Calculated properties

formula, symmetry, case, method, remark, result, expt.
Sr2MgAu, -, "(110) film, about 8 Å thick (on the ordered crystal's own axes), with Cu for the outermost Au", DFT-HSE06, -, computed E_g 0.00 eV, -
orthorhombic Ca₂CuO₃, Immm, "P_O center (next to 2 Cu), 1 in 15", DFT-HSE06, -, substitution energy E_sub 5.22 eV, -
monoclinic Ag₄CdGe₂S₇, Cc, "Cl_S center (site 6 of 7), 1 in 14", DFT (LDA), doubtful: it includes the strain energy of another functional's geometry, substitution energy E_sub 0.26 eV, -
hexagonal WAl₅, P6₃22, "La_W center, 25% La", r²SCAN+SOC, -, electronic DOS in a window of about ±0.4 eV centered on the Fermi energy 0.287 states/eV per atom, -
CaPdAuGa2, P4/nmm, "(100) surface, 6.3 Å film", DFT-r2SCAN, -, surface energy 1.03 J/m2, -
tetragonal Sr₂OPo, P4/nmm, "neutral V_O center, 32-atom cell", DD-RSH-CAM, -, computed largest spacing between adjacent energy levels near the Fermi level 1.786 eV; total spin moment per cell 0.000 Bohr magnetons; largest single-site spin moment (m_max) 0.000 Bohr magnetons, -
tetragonal Li₂TlI₃, P4̄m2, -, optB86b-vdW, -, computed largest spacing between adjacent energy levels near the Fermi level 2.855 eV; computed energy gap between occupied and unoccupied states 2.855 eV, -
orthorhombic SrPd₂AsP₃, Imm2, -, DFT-r2SCAN, -, E_f -0.64 eV/atom, -
cubic SrCaPtAu(110) surface, F4̄3m, 10.2 Å film, DFT-r2SCAN, -, computed E_g 0.00 eV, -
monoclinic TiRu₃O₈, P2/m, "neutral Ti_Ru center (site 2 of 2), 48-atom cell, from the pure elements", MACE-MPA-0 (machine-learned potential), -, energy of formation -5.20 eV, -
trigonal Ag₅In₃, P3m1, "neutral V_Ag center (site 4 of 5), 32-atom cell", WC, -, electronic DOS in a window of about ±0.4 eV centered on the Fermi energy 0.326 states/eV per atom, -
rhombohedral LaAuSTe, R3̄m, "two-dimensional (2D) nanosheet, 1 layer", HSE12s, -, valence band maximum below the vacuum level 5.31 eV, -
wurtzite ZnO, P63mc, -, DFT-HSE06, -, computed E_g 2.51 eV, band gap 3.2 eV (wurtzite)
YRh4Ge2, P42/mnm, "(001) surface, 9.6 Å film", r²SCAN+SOC, doubtful: it includes the strain energy of another functional's geometry, surface energy 2.04 J/m2, -
monoclinic IrSb₂(010) surface, P2₁/c, 6.6 Å film, DFT-r2SCAN, -, valence band maximum below the vacuum level 4.75 eV, -
Zr2TiNbN4, P4mm, "Cl substituting for N (next to 4 Nb, 1 Ti and 1 Zr), 1 in 16", DFT-r2SCAN, -, substitution energy E_sub 4.28 eV, -
rhombohedral TiF, R3̄m, -, r²SCAN+D3(BJ), -, electronic DOS in a window of about ±0.2 eV centered on the Fermi energy 0.327 states/eV per atom; Fermi velocity averaged over the Fermi surface 1.577 10⁵ m/s, -
orthorhombic NaLi₃S₄, C222, -, DFT-r2SCAN, -, directional harmonic mean hole mass ⟨1/m_h*⟩⁻¹ 0.847 m_0; maximum phonon frequency at Γ (simulation cell) 514.8 cm^-1, -
cubic Fr₃FeF₆(110) surface, Fm3̄m, 6.8 Å film, DFT-r2SCAN, -, valence band maximum below the vacuum level 5.42 eV, -
tetragonal Sr₄Au₃Bi, I4/mmm, "neutral Bi_Sr center, 32-atom cell, from the pure elements", DFT-r2SCAN, doubtful, energy of formation 1.25 eV, -
ZrMnPt2, I4/mmm, "(100) surface, 10.0 Å film", DFT (LDA), -, total magnetic moment per atom 0.96 μ_B/atom, -
tetragonal Ca₂Zn₃Ga₄Sn, P4̄m2, "neutral V_Ga center (site 2 of 3), 30-atom cell", DFT-r2SCAN, -, mean outward displacement of first-shell atoms from the defect site -0.077 angstrom; maximum host-atom displacement Δr_max 0.123 angstrom, -
Mg5Ga4Al4, I4/m, -, DFT-PBEsol, -, E_f -0.09 eV/atom, -
trigonal BaAl₂Ti₂O₈, P3̄, "Si_Al center, 1 in 4", r²SCAN+rVV10, -, total spin moment per cell 1 Bohr magnetons; largest single-site spin moment (m_max) 0.571 Bohr magnetons, -
monoclinic Cd₃Mg₂ZnSe₅Te, Cm, -, DFT-HSE06, -, computed E_g 1.97 eV, -
monoclinic TiAu₄, C2/m, "Co_Au center, 1 in 24", DFT-PBEsol, -, electronic DOS in a window of about ±0.4 eV centered on the Fermi energy 0.431 states/eV per atom, -
rhombohedral In₂Al₅As₇, R3m, "Hg_In center (site 1 of 2), 1 in 6", DFT (LDA), -, computed largest spacing between adjacent energy levels near the Fermi level 0.455 eV; computed energy gap between occupied and unoccupied states 0.000 eV, -
monoclinic TaRh, P2/m, -, PET-MAD-S 1.6 (machine-learned potential), -, cell volume per atom 15.6 Å^3/atom, -
monoclinic V₂CdCl₆, C2/m, "two-dimensional (2D) nanosheet, 2 layers", r²SCAN+rVV10, not the ground state, CBM effective mass 0.65 m_0, -
6R-TaSe₂, -, -, DFT-r2SCAN, -, electronic DOS in a window of about ±0.4 eV centered on the Fermi energy 0.531 states/eV per atom, -
monoclinic Ba₆PtS₅(010) surface, C2/m, 13.4 Å film, DFT-HSE06, -, surface energy 0.69 J/m2, -
LiTaCoAl, F-43m, "(110) surface, 4.2 Å film", DFT (LDA), doubtful: it includes the strain energy of another functional's geometry, surface energy 2.29 J/m2, -